With r²SCAN+rVV10, we obtain for ordered Mg0.5Zn0.5Te [I-42d, #122] (at T = 300 K) a frequency below which heat is carried (50%) of 28 cm-1 and a frequency below which heat is carried (90%) of 65 cm-1.